Calculated properties

Calculations on H_As in zinc-blende gallium(III) arsenide (No. 216) with HSE06 (remark: a charge may not be stable) yield a lower end of the stable charge-state range of -2 e.

Calculations on La on Li's site in ferroelectric LiNbO3 (R3c) with r²SCAN with HSE06 band edges (remark: a further charge may be stable) yield a lower end of the stable charge-state range of 1 e.

Calculations on Ru_i in arsenic selenide (As2Se3) (No. 12) with r²SCAN+rVV10 with HSE06 band edges (remark: a lower state may be missing; a further charge may be stable; this method missed its lab check) yield a lower end of the stable charge-state range of 0.00 e.

Calculations on Sb_Mo in 2H-molybdenum ditelluride with DD-RSH-CAM (remark: a charge may not be stable; this method missed its lab check) yield a lower end of the stable charge-state range of -2 e.

Calculations on Sr_Y in cubic yttria (8a site, CN = 6 (O), d_avg = 2.28 Å) with DD-RSH-CAM (remark: a lower state may be missing; a further charge may be stable; this method missed its lab check) yield a lower end of the stable charge-state range of -1 e.

Calculations on Li_W in 2H-tungsten disulphide with r²SCAN+rVV10 with HSE06 band edges (remark: a charge may not be stable) yield a lower end of the stable charge-state range of -3 e.

Calculations on As_Cd in wurtzite cadmium selenide with HSE06 (remark: a further charge may be stable) yield a lower end of the stable charge-state range of 0.00 e.

With DD-RSH-CAM, we obtain for Co_i in alpha-stannous oxide (No. 129) (remark: a lower state may be missing; a further charge may be stable; this method missed its lab check) a lower end of the stable charge-state range of 0.00 e.

With HSE06, we obtain for Ba_Si in zinc-blende Ge0.5Si0.5 (No. 216) (remark: a further charge may be stable; a charge may not be stable) a lower end of the stable charge-state range of -2 e.

With r²SCAN with HSE06 band edges, we obtain for Mo_i in 3C-silicon carbide (remark: a lower state may be missing; a further charge may be stable) a lower end of the stable charge-state range of 0.00 e.

With HSE06, we obtain for Ca_Mo in 2H-molybdenum disulphide (remark: a further charge may be stable; the carriers may be the host's own) a lower end of the stable charge-state range of -2 e.

Calculations on Rh on In's site in ZnInGaO4 (R3m) with HSE06 yield a lower end of the stable charge-state range of 0.00 e.

With HSE06, we obtain for W_Ga in CuAu-I Ga0.5Al0.5As (ordered phase of the alloy) (remark: a charge may not be stable) a lower end of the stable charge-state range of -1 e.

With HSE06, we obtain for Hf_Si in beta-silicon nitride (remark: a charge may not be stable; a further charge may be stable; the carriers may be the host's own) a lower end of the stable charge-state range of -4 e.

Calculations on Ar_i in rutile (titania) with r²SCAN with HSE06 band edges (remark: the carriers may be the host's own; a lower state may be missing) yield a lower end of the stable charge-state range of 0.00 e.

Calculations on Ir_Zr in monoclinic zirconium dioxide (No. 14) with HSE06 yield a lower end of the stable charge-state range of -3 e.